DFT results

We ran DFT-PBEsol on NbAlPbSrO6 [F-43m] and found that its formation energy from the elements is -2.7 eV atom⁻¹.
We ran PBEsol+SOC on SnRaNa2Se4 [I-42m] (remark: doubtful: it includes the strain energy of another functional's geometry) and found that its formation energy from the elements is -1.1 eV atom⁻¹.
When Hf3WSe8 [P-6m2] is calculated with rSCAN (remark: doubtful: it includes the strain energy of another functional's geometry), the formation energy from the elements is -1.1 eV atom⁻¹.
When FeCuB2 [Imm2] is calculated with RPA@r²SCAN (remark: doubtful: it includes the strain energy of another functional's geometry), the formation energy from the elements is 0.3 eV atom⁻¹.
When Al2Ca2Se5 [Ima2] is calculated with MACE-MPA-0 (machine-learned potential), the formation energy from the elements is -1.3 eV atom⁻¹.
We ran DFT (LDA) on Ga2Sc [P6/mmm] and found that its formation energy from the elements is -0.6 eV atom⁻¹.
We ran AM05 on PtGeTe [P213] (remark: doubtful: it includes the strain energy of another functional's geometry) and found that its formation energy from the elements is -0.5 eV atom⁻¹.
When InZnZr2 [I4/mmm] is calculated with DFT-PBEsol, the formation energy from the elements is -0.3 eV atom⁻¹.